When Co1 H1 S2 [#63] is calculated with PET-OMat-S (machine-learned potential) (remark: without LO-TO splitting), the highest phonon wavenumber at q = 0 (without LO–TO splitting) is 1119 1/cm.
When Y6ScAlN8 [C2/m] is calculated with PET-MAD-S 1.6+D3(BJ) (machine-learned potential), the atomic volume is 13.4 A^3/atom.